First-principles data

At the r²SCAN level, butter of antimony (SbCl3) in #217 shows a formation energy per atom of -0.99 eV per atom. In the lab, SbCl3 (Pnma) shows a formation enthalpy of -382.2 kJ/mol, or -0.9903 eV/atom (298.15 K).